PBEsol ΔSCF on r2SCAN+rVV10 geometries predicts that a C atom (in C9H24HfN3; bonded to 3 H and N; one of 3 alike) of the adsorbed product of the step O-H* + Hf(NEtMe)4 → O-Hf(NEtMe)3* + HNEtMe on amorphous SiO2 with 4.1 OH groups/nm² (adsorbate coverage of 0.69 per nm²) (remark: not checked against measurements; one small patch, and a learned potential made the glass; the surface is metastable, as it has a lower form; the product may have lower forms) has a core-level C 1s binding-energy shift relative to C bonded to 3 H and N in gaseous Hf(NEtMe)4, a mean over 4 such atoms of 0.30 eV. r2SCAN ΔSCF on r2SCAN+rVV10 geometries gives a C atom (bonded to H and 2 C; one of 3 alike) of intact adsorbed pyridine on hydroxylated monoclinic HfO2(-111) surface (2.3 terminal OH/nm², 2.3 bridging OH/nm²) (adsorbate coverage of 0.76 per nm²) (remark: not checked against measurements) a C 1s XPS binding-energy shift relative to C bonded to H and 2 C in pyridine vapour, averaged over 3 such atoms of -0.03 eV, an initial-state part of the C 1s shift (relative to C bonded to H and 2 C in gaseous pyridine, a mean over 3 such atoms) of 1.07 eV and a final-state (screening) part of the C 1s shift (relative to C bonded to H and 2 C in gaseous pyridine, a mean over 3 such atoms) of -1.10 eV. r2SCAN ΔSCF on r2SCAN+rVV10 geometries gives a C atom (in a molecule with no bond to the surface; bonded to 3 H and C; one of 2 alike) of intact adsorbed acetylacetone (enol) on hydroxylated α-Al2O3(0001), with 15.3 bridging OH per nm² (coverage 0.73 per nm²) (remark: not checked against measurements) a core-level C 1s binding-energy shift relative to C bonded to 3 H and C in gaseous Hacac, a mean over 2 such atoms of -1.24 eV, an initial-state part of the C 1s shift (relative to C bonded to 3 H and C in gaseous Hacac, a mean over 2 such atoms) of -0.34 eV and a final-state (screening) part of the C 1s shift (relative to C bonded to 3 H and C in gaseous Hacac, a mean over 2 such atoms) of -0.90 eV. RPBE ΔSCF on r2SCAN+rVV10 geometries predicts that a C atom (bonded to 3 H and Si) of intact adsorbed SiMeCl3 on adsorbate-free Ru(0001) (adsorbate coverage of 0.99 per nm²) (remark: not checked against measurements; at best metastable, as a reacted form is lower) has a core-level C 1s binding-energy shift (relative to C bonded to 3 H and Si in gaseous SiMeCl3, after adding the adsorbate-free surface's work function) of -1.22 eV. r2SCAN ΔSCF on r2SCAN+rVV10 geometries gives a C atom (in C5H13O2Si; bonded to 3 H and O; 2.1 Å above the adsorbate-free surface's top heavy atom) of the adsorbed product of the step N-H* + Si(nPr)(OMe)3 → N-Si(nPr)(OMe)2* + MeOH on β-Si3N4(0001) with 6.0 NH2 and 6.0 NH per nm² (coverage 0.67 per nm²) (remark: not checked against measurements; the product may have lower forms) a core-level C 1s binding-energy shift (relative to C bonded to 3 H and O in gaseous Si(nPr)(OMe)3, a mean over 3 such atoms) of -1.53 eV, an initial-state part of the C 1s shift (relative to C bonded to 3 H and O in gaseous Si(nPr)(OMe)3, a mean over 3 such atoms) of -0.47 eV and a final-state (screening) part of the C 1s shift (relative to C bonded to 3 H and O in gaseous Si(nPr)(OMe)3, a mean over 3 such atoms) of -1.06 eV. HSE06 ΔSCF on r2SCAN+rVV10 geometries gives a C atom (bonded to 2 O and C, and to O of the surface) of intact adsorbed acetic acid on clean β-Ga2O3(010) slab (adsorbate coverage of 0.73 per nm²) (remark: not checked against measurements; the surface is metastable, as it has a lower form; at best metastable, as a reacted form is lower; a bond of the surface opens) a C 1s XPS chemical shift referenced to the C atom bonded to C and 2 O in the free AcOH molecule of -0.60 eV. r2SCAN ΔSCF gives a complex of vanadium substituting for silicon and a fluorine interstitial in 4H-silicon carbide (4H polytype, charge +2, on the Si site with 4 C at 1.88 to 1.89 Å, atom: C with 1 F at 1.46 Å and 3 Si at 1.87 Å, 1.5 Å from the defect) (remark: such values missed their lab check) a C 1s binding energy shift with respect to the corresponding site in the pristine bulk of 2.85 eV, a C 1s BE shift referenced to the mean over C sites in the pristine host of 2.87 eV, a C 1s BE shift due to initial-state effects, relative to the same lattice site in the pristine bulk of 2.49 eV and a final-state relaxation contribution to the C 1s BE shift from the perfect-lattice value at the same site of 0.36 eV. HSE06 ΔSCF on r2SCAN+rVV10 geometries gives a C atom (bonded to 2 H, C and Ga; C-C 1.53 Å, C-Ga 1.99 Å) of intact adsorbed GaEt3 on bare m-ZrO2(-111) surface (adsorbate coverage of 0.75 per nm²) (remark: not checked against measurements) a C 1s chemical shift relative to C bonded to 2 H, C and Ga in gas-phase Ga(C2H5)3 of -1.30 eV. RPBE ΔSCF on r2SCAN+rVV10 geometries gives a C atom (bonded to 3 H and Al) of intact adsorbed AlMeCl2 on adsorbate-free Cu(111) (adsorbate coverage of 1.14 per nm²) (remark: not checked against measurements) a core-level C 1s binding-energy shift (relative to C bonded to 3 H and Al in gaseous AlMeCl2, after adding the adsorbate-free surface's work function) of -2.61 eV. r2SCAN ΔSCF on HSE06 geometries predicts that a C atom (bonded to 3 Si at 1.75 to 1.78 Å; 2.9 Å from the defect's centre; 1.0 Å into the 4H-SiC from the interface) at a C vacancy (charge 0; 2.2 Å into the 4H-SiC from the interface) in a stack of SiO2 on (11-20)-oriented SiC (4H polytype) (remark: atoms' shifts narrowly missed their lab check; one small model of the interface; atoms move off their sites) has a C 1s BE shift (reference: mean peak position inside defect-free 4H-SiC) of -1.96 eV. RPBE ΔSCF on r2SCAN+rVV10 geometries predicts that a C atom (in C8H10O2Ru; bonded to 3 H and C; one of 2 alike) of the adsorbed product of the step Ru(dmbd)(CO)3 → Ru(dmbd)(CO)2* + CO* (dmbd = 2,3-dimethylbutadiene) on adsorbate-free W(110) (adsorbate coverage of 0.88 per nm²) (remark: not checked against measurements; the product may have lower forms) has a core-level C 1s binding-energy shift (relative to C bonded to 3 H and C in gaseous Ru(dmbd)(CO)3, after adding the adsorbate-free surface's work function) of -1.56 eV.